{"compound": "Ba2CuAgSb2", "space_group": "P-6m2", "system": "+2% uniaxial strain along [11-20]", "method": "N12", "volume [Å^3/atom]": 29.7}
{"compound": "Co5Fe2", "space_group": "R-3m", "method": "r2SCAN", "volume [Å^3/atom]": 11.2}
{"compound": "MgZrBi", "space_group": "P4/nmm", "method": "PBEsol", "volume [Å^3/atom]": 23.8}
{"compound": "AgGaO4Zn2", "space_group": "C2", "method": "r2SCAN", "volume [Å^3/atom]": 12.7}